DFT results

Q: What does hybrid DFT (HSE06) give for a Cl–Si defect pair (Cl_{O}–Si_{Al}) in α-aluminum(III) oxide (R-3c, No. 167) (charge +1, spin 1/2, about C1 symmetry, nucleus: Cl with 3 Al at 2.12 to 2.23 Å and 1 Si at 2.38 Å, part of the defect, 2.38 Å from the atom with the most spin) (remark: this charge is never the stable one; the isotropic part lacks core polarization; in a test radical the isotropic part was over 25% off the all-electron value)?
A: The principal ³⁵Cl hyperfine value (smallest in size) is 60.9 MHz, the principal ³⁵Cl hyperfine value (middle in size) is 61.8 MHz and the principal ³⁵Cl hyperfine value (largest in size) is 94.0 MHz.